Calculated properties

r²SCAN gives a N atom occupying an O lattice site (NO) in rhombohedral barium titanium oxide a Bader charge on N for defect charge state q = +5 of 0.37 e, a Bader charge on N for defect charge state q = +4 of 0.05 e, a Bader charge on N for defect charge state q = +3 of -0.22 e, a Bader charge on N for defect charge state q = +1 of -0.82 e, a Bader charge on N for defect charge state q = 0 of -1.20 e and a Bader charge on N for defect charge state q = -1 of -1.49 e.